compound & theory & remark & through-sheet diffusion barrier from the deepest site [eV] \\
\hline
one Ir atom on free-standing pristine hexagonal bilayer SiO2 & HSE06+rVV10 on r2SCAN+rVV10 geometries & not checked against measurements; the top is a crossing of two electronic states; assumes that the spin changes freely & 1.22 \\